Calculated properties

* Ru (P6$_{3}$/mmc, #194), Si-Cl pair (Si on Ru's site and Cl off-centre on a vacant Ru site), 96-site supercell, 3.21 Å apart, on lattice sites 2.71 Å apart, sharing no host neighbours, Cl beside 4 Ru: r2SCAN change in relaxation volume upon pair formation 0.0 Å^3, largest displacement among the host lattice atoms 0.09 Å, Si Bader charge 0.29 e, shortest silicon-ruthenium distance 2.59 Å, Si off-site displacement 0.10 Å, Cl Bader charge -0.49 e
* Mo (Im-3m), B-H pair (interstitial B and interstitial H), 108-site supercell, 3.60 Å apart, sharing 1 host neighbour, B beside 6 Mo, H beside 4 Mo: r2SCAN change in relaxation volume upon pair formation -0.1 Å^3, largest displacement among the host lattice atoms 0.41 Å, B Bader charge -1.01 e, shortest boron-molybdenum distance 1.99 Å, H Bader charge -0.53 e, shortest hydrogen-molybdenum distance 1.83 Å
* Co (Fm-3m, #225), Mn-H pair (Mn on Co's site and interstitial H), 108-site supercell, 3.95 Å apart, sharing 1 host neighbour, H beside 6 Co: r2SCAN change in relaxation volume upon pair formation 0.0 Å^3, largest displacement among the host lattice atoms 0.05 Å, Mn Bader charge 0.49 e, shortest manganese-cobalt distance 2.50 Å, Mn off-site displacement 0.01 Å, H Bader charge -0.33 e